First-principles data

formula & symmetry & case & theory & result \\
\hline
Ge6 Ir7 Sc4 (100) & Im-3m & outermost layer Ge, subsurface Ir5Ge4 & r²SCAN & work function 4.92 eV \\
Ge4 S3 Se1 (103) & Pm & outermost layer Ge, subsurface a half-occupied layer of S, GeSe (out of GeSeS) and Ge, from the bulk band edges & HSE06 & electron affinity 3.77 eV \\
hexagonal GaN & - & Al–Zn defect pair (Al_Ga–Zn_Ga) & HSE06 & binding energy (positive if they attract) (Al_Ga(0) + Zn_Ga(0) → Al_Ga–Zn_Ga(0)) 0.01 eV; binding energy (positive if they attract) (Al_Ga(0) + Zn_Ga(-1) → Al_Ga–Zn_Ga(-1)) 0.03 eV \\
Sc5As2Se & Pnma & (011) surface, ending in As over Sc & r²SCAN & outer atoms move out from slab middle (As) -0.12 Å \\